First-principles data

Crystal; Symmetry; Theory; Net moment [μB/atom]; observed
AgPu2O8; C2/m, #12; r2SCAN meta-GGA; 0.00; -
Ba2YTiO6; Fm-3m; r2SCAN meta-GGA; 0.10; -
K3WF8; Cmc21; r2SCAN+U; 0.08; -
Sc7Mg2Co2; Imm2; r2SCAN meta-GGA; 0.02; -
NaCo3(HAsO4)2(AsO4); C2/c, #15; r2SCAN+U; 0.00; -
Zr2Fe2Zn; Immm, #71; r2SCAN meta-GGA; 0.00; -
LaFeO3 (lanthanum ferrite); Imma, #74; r2SCAN+U; 0.00; LaFeO3 (orthorhombic perovskite, Pnma): saturation moment per atom 0.0088 μB (single crystal, in a saturating field, weak ferromagnetic moment of canted antiferromagnet)
Tl2WCl2F4; C2/m; r2SCAN+U; 0.00; -
TlCuMnTeSe2; P21/m, #11; r2SCAN meta-GGA; 0.53; -
HgPtAsO6; P-31c, #163; r2SCAN meta-GGA; 0.11; -
MgMn2(BO3)2; R3, #146; r2SCAN+U; 0.00; -
KZnNpS3; Cmcm, #63; r2SCAN+rVV10; 0.67; -